formula	symmetry	functional	calculated bandgap [eV]
Au4 Ga4 S1 Se7	P3m1, trigonal	r2SCAN+D3(BJ)	0.0